First-principles data

At the r2SCAN level, HfNb2Co9 in R-3m, no. 166 shows a per-atom electron population of the occupied Hf(5d) states of 3.1, a mean energy of the filled hafnium 5d states measured from the Fermi level of -2.86 eV, a per-atom electron population of the occupied Nb(4d) states of 4.4, a mean energy of the filled niobium 4d states measured from the Fermi level of -2.44 eV, a per-atom electron population of the occupied Co(3d) states of 7.7 and a mean energy of the filled cobalt 3d states measured from the Fermi level of -2.81 eV.